Computed values

When Rb5AgTe3 [P-62m] is calculated with LDA (remark: doubtful), the hole mass (harmonic mean over directions) is 2.882 m_e. We ran LDA on cubic CsO<sub>4</sub>Cl (remark: doubtful) and found that its hole mass (harmonic mean over directions) is 3.213 m_e. We ran vdW-DF-C09 on CuBiBr<sub>2</sub>I<sub>2</sub> [P2/m, #10] (at 3 GPa) (remark: doubtful) and found that its hole mass (harmonic mean over directions) is 0.759 m_e. We ran LDA on MoWSSe3 [P3m1] (-1.5% uniaxial strain along [0001]) and found that its hole mass (harmonic mean over directions) is 0.848 m_e.